Computed values

crystal & symmetry & functional & result \\
\hline
SrPdAu4 & F-43m & LDA & DOS within ~0.2 eV of E$_F$ 0.209 states/eV per atom \\
rhombohedral ordered Mg$_{0.8}$Zn$_{0.2}$Se & R3m & PBEsol & static ε$_r$ 7.9 \\
triclinic AuPSSe & P1 & PET-OMAD-S+D3(BJ) (machine-learned potential) & formation energy -0.03 eV per atom \\
cubic BaCa$_2$Mg & Fm$\bar{3}$m & vdW-DF3-opt2 & formation energy 0.00 eV per atom \\